DFT results

compound	space group	case	method	surface energy [J/m²]
tetragonal RbZn<sub>4</sub>P<sub>3</sub>	P4/mmm	(103) slab	r²SCAN+rVV10	0.54